Computed values

AlH3(N(CH3)3) adsorbed on Al-terminated RuAl(100) precovered with 22.3 Ru per nm², slab cell with a surface area of 1.07 nm² | rev-vdW-DF2 (remark: a bond is so stretched that an adsorbate may be little more than its pieces; the program warned about an electronic state; a pose with a barely broken bond is lower; an adsorbed state may be short-lived; it may split as it lands; the layer is metastable) | closest Al(ads)–Ru(surf) contact 2.48 Å | closest H(ads)–Ru(surf) contact 1.64 Å | Al–N bond distance in the adsorbate 2.03 Å | C–N bond distance in the adsorbate 1.49 Å | Al–H bond distance in the adsorbate 1.95 Å
AlCl on Ru(0001) | rev-vdW-DF2 | closest Al(ads)–Ru(surf) contact 2.54 Å | Al–Cl bond distance in the adsorbate 2.10 Å